{"compound": "sodium lanthanum tantalum oxide (NaLa2TaO6)", "space_group": "#146", "system": "neutral Na-on-La antisite (site 1 of 2), 30-atom supercell", "method": "hybrid DFT (HSE06)", "total spin magnetic moment of the cell [μB]": 2}
{"compound": "TlMnSbI6", "space_group": "#149", "system": "neutral Li in an interstitial position, 27-atom supercell", "method": "optB88-vdW", "total spin magnetic moment of the cell [μB]": 14, "largest local spin magnetic moment μ_spin [μB]": 4.510}
{"compound": "SrSnO3", "space_group": "Imma", "system": "Ir substituting for Sr, 1 in 8", "method": "MS-B86bl", "total spin magnetic moment of the cell [μB]": 3, "largest local spin magnetic moment μ_spin [μB]": 2.386}
{"compound": "Zn3Ga2Si3N8", "space_group": "Cmm2", "system": "neutral N vacancy (next to 1 Ga and 3 Si), 32-atom cell", "method": "DFT-PBEsol", "remark": "doubtful", "total spin magnetic moment of the cell [μB]": 0.333, "largest local spin magnetic moment μ_spin [μB]": 0.027}